Calculated properties

compound  space group  experiment  method  remark  result
InSb₄Te₇  P3̄m1  -  r²SCAN+rVV10  metallic, and in good metals electrons carry most of the heat  bulk over shear modulus 1.99; longitudinal sound speed 2.95 km/s; transverse sound speed 1.62 km/s; mean sound speed 1.81 km/s; Debye temperature 169 K; minimum lattice thermal conductivity 0.34 W/(m K)
BiCdS2Cl  Pnma  -  r2SCAN meta-GGA  -  bulk over shear modulus 2.14; longitudinal sound speed 3.42 km/s; transverse sound speed 1.84 km/s; mean sound speed 2.05 km/s; Debye temperature 211 K; minimum lattice thermal conductivity 0.47 W/(m K)
ScNi₄Bi  F4̄3m  -  r2SCAN meta-GGA  -  hydrostatic bulk modulus 126 GPa
Mg2PdSi2  C2/m  -  r2SCAN meta-GGA  -  volume 17.1 Å³ per atom
BaPtZnIn₂  P4/nmm  -  r2SCAN meta-GGA  -  absorption of a small sphere in water (400 to 700 nm) 25 μm²/μm³; absorption of a small sphere in water (700 to 1350 nm) 5.3 μm²/μm³
Mg₄FeO₅  P1̄  -  r²SCAN+U shifted to the HSE06 gap  -  refractive index at 589 nm (at 42° from a) 1.81; refractive index at 589 nm (at 20° from c) 1.82; refractive index at 589 nm (at 36° from b) 1.82
MnPd₁₄Au  P4/mmm  -  r2SCAN meta-GGA  -  magnetisation 0.43 T; spin polarisation at Fermi level -46 %
P4N4Cl8  P42/n  refractive index = 1.675 (at 589 nm, along c, 298 K)  r²SCAN+rVV10 shifted to the HSE06 gap  -  refractive index at long wavelengths 1.77; electronic permittivity 3.14; refractive index at 589 nm 1.80; birefringence at long wavelengths 0.045; birefringence at 589 nm 0.047; Abbe number 45